DFT results

GGA-PBEsol gives a neutral titanium monovacancy (V_{Ti}) (site 4 of 5) in tetragonal Ag1 Ti12 Zn3 [P4/mmm, tetragonal] (32-site supercell, all Δμ = 0 relative to the elemental phases) a formation energy of 2.13 eV.
GGA-PBEsol gives the neutral hydrogen interstitial (H_{i}) in orthorhombic Hf2 Ir5 Pt1 [Pbam, orthorhombic] (32-site supercell, all Δμ = 0 relative to the elemental phases) a formation energy of -0.04 eV.
r2SCAN+SOC predicts that a neutral selenium monovacancy (V_{Se}) (4-fold site) in triclinic Cu2 Hf1 S1 Se2 [P-1, triclinic] (24-site supercell, all Δμ = 0 relative to the elemental phases) (remark: doubtful: it includes the strain energy of another functional's geometry) has a formation energy of 3.17 eV.
r2SCAN+rVV10 gives a neutral molybdenum-on-tungsten antisite (Mo_{W}) (site 1 of 2) in trigonal Mo1 Nb1 Te8 W2 [P3m1, trigonal] (36-site supercell, all Δμ = 0 relative to the elemental phases) a formation energy of -0.68 eV.
r²SCAN gives a neutral cobalt monovacancy (V_{Co}) in cubic Co1 H6 Rb3 [Fm-3m, cubic] (40-site supercell, all Δμ = 0 relative to the elemental phases) (remark: doubtful: it includes the strain energy of another functional's geometry) a formation energy of 4.13 eV.
OFR2 gives a neutral cadmium interstitial (Cd_{i}) in orthorhombic Cd1 O3 Sr2 [Imm2, orthorhombic] (30-site supercell, all Δμ = 0 relative to the elemental phases) (remark: doubtful: it includes the strain energy of another functional's geometry) a formation energy of 3.49 eV.
SevenNet-0 (machine-learned potential) predicts that a neutral antimony-on-aluminum antisite (Sb_{Al}) (next to 3 As and 1 Sb) in monoclinic Al2 As3 Ga6 Sb5 [Pm, monoclinic] (32-site supercell, all Δμ = 0 relative to the elemental phases) has a formation energy of 1.29 eV.
r²SCAN predicts that a neutral antimony monovacancy (V_{Sb}) (site 3 of 7) in triclinic Ga4 In3 Sb7 [P1, triclinic] (28-site supercell, all Δμ = 0 relative to the elemental phases) (remark: doubtful: it includes the strain energy of another functional's geometry) has a formation energy of 2.43 eV.